DFT results

When a (1 0 0) slab of monoclinic Al₂Ni [No. 12] (6.4 Å thick film) is calculated with EAM (force field), the surface energy γ is 1.29 J/m². We ran r2SCAN+D3(BJ) on a (1 1 0) slab of cubic AgAt [No. 216] (14.1 Å thick film) and found that its surface energy γ is 0.14 J/m².